{"compound": "N(CH3)3 on Co(0001)", "method": "r²SCAN+rVV10//rev-vdW-DF2", "remark": "the same calculation in rev-vdW-DF2 missed its lab check", "adsorption energy (negative if bound) [eV]": -1.21, "formation energy (against CH4(g), NH3(g) and H2(g)) [eV]": 1.75}
{"compound": "cubic nickel monoaluminide", "space_group": "Pm-3m", "system": "tungsten diffusion via vacancies, on the Al sublattice, in a pair with one Al vacancy", "method": "RPBE on r²SCAN geometries", "remark": "the same calculation in r2SCAN missed its lab check", "activation energy of diffusion at a fixed vacancy concentration [eV]": 2.13}
{"compound": "tetragonal AlTiN2", "space_group": "I4_1/amd", "system": "sodium hopping between interstitial positions, alloy with an ordered atomic arrangement", "method": "r2SCAN meta-GGA", "Bader charge of Na (at the transition state) [e]": 0.71, "magnetic moment of Na (at the transition state) [μB]": 0.0, "relaxation volume (at the transition state) [Å³]": 19.9, "shortest Na-N distance (at the transition state) [Å]": 1.95, "shortest Na-Ti distance (at the transition state) [Å]": 2.14, "shortest Na-Al distance (at the transition state) [Å]": 2.20}
{"compound": "gas-phase bond fission of SnCl2I yielding SnClI + Cl", "method": "CCSD(T)//ωB97X-D3(BJ)", "remark": "not checked against measurements", "bond dissociation energy at 0 K [eV]": 1.93}
{"compound": "clean Mo(110) surface", "system": "surface Mo atom (bonded to 10 Mo, and to O of the adsorbate; level with the adsorbate-free surface's top heavy atom; one of 2 alike) beside intact adsorbed acetone, surface coverage 0.89 nm⁻²", "method": "r²SCAN on r²SCAN+rVV10 geometries", "Bader charge of Mo (ground state) [e]": 0.21, "Bader charge of Mo (with the core hole, counting its charge) [e]": -0.22, "range of the initial-state Mo 3d5/2 shifts over the like atoms (highest less lowest) [eV]": 0.14}
{"compound": "clean Si(001)-2×1", "system": "band of the antisymmetric Si-H stretch of SiH2 bonded to C and Ge (one mode per cell) at the reacting site after the step SiH3CH3(g) → SiH2CH3* + H* (at neighbouring atoms of two dimers in one row (bare Ge and bare Ge)), 2.4 nm² cell", "method": "r²SCAN+rVV10", "remark": "the product may have lower forms", "harmonic wavenumber [cm-1]": 2215, "anharmonic wavenumber (Morse estimate) [cm-1]": 2137, "harmonic wavenumber with D in place of H [cm-1]": 1600}
{"compound": "otherwise H-saturated 4H-SiC(000-1)", "system": "reaction SiH2(g) + CH3* → CH2(SiH3)* (insertion in a surface bond) at a surface C atom, H* on an C next to the site, 0.98 nm² cell", "method": "transition-state theory on ωB97M-V//r²SCAN+rVV10", "remark": "not checked against measurements; a structure isn't fully relaxed", "log10 of the rate of crossing the barrier in s⁻¹ (from the gas at 1 Torr, per free site, 1100 °C)": -0.1, "log10 of the rate of crossing the barrier in s⁻¹ (from the gas at 1 Torr, per free site, 1350 °C)": 0.4, "log10 of the rate of crossing the barrier in s⁻¹ (from the gas at 1 Torr, per free site, 1600 °C)": 0.8}
{"compound": "cubic aluminium", "space_group": "Fm-3m", "system": "substitutional Sn (Al site) at the 1/2⟨110⟩ dislocation of 60° character, Burgers vector b = 1/2⟨110⟩, ξ = ⟨110⟩, glide on (111), linear defect density of 1 per 8.5 Å", "method": "DFT (PBEsol)", "distance from Sn to its nearest atom (at the core) [Å]": 2.86, "Löwdin charge of Sn (at the core) [e]": 0.16, "distance of its best site from the core's centre [Å]": 2.8, "excess Voronoi volume of its best site in the clean core [%]": 8.2}